optB88-vdW//rev-vdW-DF2 gives hydrogen loss from adsorbed CH3CH2I (CH3CH2I* → CH2CH2I* + H*) on the Ir(111) slab carrying 1.9 preadsorbed C5H4Me groups per nm² (1.61 nm² cell) (remark: the same calculation in rev-vdW-DF2 missed its lab check on clean surfaces' barriers; any barrier to entering the layer is left out; further bonds break past the saddle) a transition-state energy relative to the gas-phase reactant of -0.57 eV.
optB88-vdW//rev-vdW-DF2 gives the reaction Rh(acac)(CO)2* → Rh(CH3C(O)CHC(CH2)O)(CO)2* + H* on Rh(211) precovered with 1.7 acac per nm² (1.78 nm² cell, acac: acetylacetonate) (remark: the same calculation in rev-vdW-DF2 missed its lab check on clean surfaces' barriers; any barrier to entering the layer is left out) a transition-state energy relative to the gas-phase reactant of -2.08 eV.
rev-vdW-DF2 predicts that CH3CH(CH3)OH* → CH3CH(CH2)OH* + H* on Ru(0001) with 1.3 2,4-dimethylpentadienyl ligands per nm² preadsorbed (1.59 nm² cell, dmpd: 2,4-dimethylpentadienyl) (remark: this method missed its lab check on clean surfaces' barriers; any barrier to entering the layer is left out) has a transition-state energy relative to the gas-phase reactant of -0.08 eV.
r2SCAN+rVV10//rev-vdW-DF2 predicts that (CH3)3CNH2* dissociation to CH3C(CH2)(CH3)NH2* and H* on the Mo(110) surface at a Cp precoverage of 2.3 nm⁻² (1.75 nm² cell) (remark: the same calculation in rev-vdW-DF2 missed its lab check on clean surfaces' barriers; any barrier to entering the layer is left out) has a transition-state energy relative to the gas-phase reactant of -0.43 eV.
optB88-vdW//rev-vdW-DF2 predicts that the elementary step SiH2Cl2* → SiH2Cl* + Cl* on the Ni/Si-terminated NiSi(111) surface precovered by 1.9 Me-amd nm⁻² (1.54 nm² cell, Me-amd: N,N'-dimethylacetamidinate) (remark: the same calculation in rev-vdW-DF2 missed its lab check on clean surfaces' barriers; the search may have missed a lower arrangement of the layer; getting through the layer probably has a higher barrier; an earlier saddle may be higher; the top lies below the separated reactants or products) has a transition-state energy relative to the gas-phase reactant of -0.74 eV.